DFT results

rev-vdW-DF2 gives SiClI3* on Si-terminated C54-TiSi2(111) a shortest bond from adsorbate I to surface Ti of 3.08 Å, a Cl-Si bond length within the adsorbate of 2.06 Å and a longest Si-I bond length within the adsorbate of 2.55 Å.